Simulation summary

Compound & System & Functional & Remark & Result \\
\hline
single In adatom at a square-microfacet (A-type) step on the Os(0001) surface & - & r2SCAN+rVV10 & - & step attachment energy at the ascending step edge, relative to the terrace (negative if bound to the step) -1.177 eV \\
erbium-doped Hf$_{0.5}$Zr$_{0.5}$O$_{2}$, antipolar orthorhombic phase (Pbca), 6.25% of cation sites doped, 1.56% of oxygen sites vacant as compensation & lattice-matched to the polar phase's (111) plane under 0% biaxial strain, own minimum-energy orientation, cation disorder from a single Hf$_{15}$Zr$_{15}$Er$_{2}$O$_{63}$ SQS & HSE06 on r2SCAN+rVV10 geometries & not checked against measurements & total energy relative to the ferroelectric orthorhombic (Pca2_1) film -6.9 meV per formula unit \\
GaN & $\mathrm{Mn_{Ga}}$-$\mathrm{F_{i}}$ associate, charge-state-specific ground-state geometry & HSE & not checked against measurements & ε(0/+) − E$_{v}$ 0.50 eV; pressure derivative of the (+1/0) level position above the valence-band maximum 4 meV/GPa; rate of change with pressure of E$_{C}$ − E$_{T}$ for the (+1/0) level 34 meV/GPa \\
HfO$_{2}$/SiO$_{2}$ on a (110)-oriented silicon substrate & O vacancy (charge 0; 0.6 Å into the amorphous SiO2 from the SiO2/HfO2 interface nearest the channel's upper face; nearest its centre are Si at 1.5 Å, O at 2.2 Å and Hf at 2.3 Å) in a stack & PBEsol on HSE06 geometries & atoms' shifts narrowly missed their lab check; one small model of the interface & defect-induced O 1s core-level binding-energy shift without final-state effects, for an individual atom 3.5 Å from the defect centre 0.08 eV; defect-induced O 1s core-level binding-energy shift without final-state effects, for an individual atom 3.6 Å from the defect centre -0.02 eV; defect-induced Si 2p core-level binding-energy shift without final-state effects, for an individual atom 3.7 Å from the defect centre -0.17 eV \\